Computed values

1. MnRhSe<sub>4</sub> (No. 10): r2SCAN+rVV10 calculated layer band gap 0.00 eV
2. PuI<sub>2</sub>Br (No. 71): HSE06 calculated layer band gap 2.54 eV